Simulation summary

r2SCAN predicts that Li4Ba6Mg2NF17 (No. 65) has a modulus of rigidity (G) of 45 GPa and a tensile modulus of 114 GPa.
r2SCAN+rVV10 gives Ca4CdO5 (No. 87) a formation enthalpy of -2.9 eV/atom.
r2SCAN+rVV10 gives Rb4Sr2ZrNbO7N (No. 7) a total magnetic moment per atom of 0.0 μB per atom.
r2SCAN predicts that TiP-type ZrAs has a ρ_calc of 6.73 g/cm³, an energy above the lowest-energy combination of other phases of -221 meV per atom, an E_coh of 5.61 eV/atom and a N(EF) of 0.34 per eV per atom.
r2SCAN gives Zr2Ni7 (No. 69) a ρ_calc of 8.64 g/cm³, an E_coh of 5.28 eV/atom and a N(EF) of 0.783 per eV per atom.
r2SCAN gives Y2CoIn (No. 123) an energy above the lowest-energy combination of other phases of 25 meV per atom and a N(EF) of 0.45 per eV per atom.
PBEsol, at the ground state's structure gives SrCaSiO4 (Pnma) an estimated energy of the trivalent cerium 5d state below the bottom of the conduction band of 1.09 eV.
r2SCAN+DMFT at 600 K with a fixed double counting, paramagnetic predicts that MnGa3 (No. 136) (double counting: fixed, kelvin: 600) has a theoretical paramagnetic-phase band gap from dynamical mean-field theory of 0.0 eV.